- La6FeAu2 (P21/c): DFT-r2SCAN density of states at the Fermi level 1.03 per eV per atom
- MnNbAs (Pnma): DFT-r2SCAN density of states at the Fermi level 0.45 per eV per atom
- RhVTi (Cmmm): DFT-r2SCAN density of states at the Fermi level 0.53 per eV per atom
- Fe2Pt3Zn (P4/mmm): DFT-r2SCAN density of states at the Fermi level 0.46 per eV per atom
- Mn<sub>9</sub>W<sub>2</sub>Hf (R-3m): DFT-r2SCAN density of states at the Fermi level 0.88 per eV per atom
- Ca2Co3Ge5 (C2/c): DFT-r2SCAN density of states at the Fermi level 0.34 per eV per atom
- ScFe2Al4 (I4/mmm): DFT-r2SCAN density of states at the Fermi level 0.53 per eV per atom
- Sn<sub>2</sub>IrRhCa (P4/nmm): DFT-r2SCAN density of states at the Fermi level 0.44 per eV per atom
- SnTi<sub>2</sub>Hf<sub>3</sub> (Cmmm): DFT-r2SCAN density of states at the Fermi level 0.54 per eV per atom
- BaCaCuTe3 (Cmcm): r2SCAN+rVV10 density of states at the Fermi level 0.53 per eV per atom
- Y<sub>6</sub>SbAs<sub>2</sub>P<sub>3</sub> (C2/m): DFT-r2SCAN density of states at the Fermi level 0.093 per eV per atom
- CoSn4 (P4/mmm): DFT-r2SCAN density of states at the Fermi level 0.40 per eV per atom
- Cu<sub>2</sub>SrSb<sub>2</sub> (P4/nmm): DFT-r2SCAN density of states at the Fermi level 0.29 per eV per atom
- AgLa<sub>5</sub>Si<sub>2</sub> (I4/mcm): DFT-r2SCAN density of states at the Fermi level 0.93 per eV per atom
- Al<sub>3</sub>Au<sub>4</sub>Hf (R-3m): DFT-r2SCAN density of states at the Fermi level 0.27 per eV per atom
- ScMg2Pt2 (Pmmn): DFT-r2SCAN density of states at the Fermi level 0.44 per eV per atom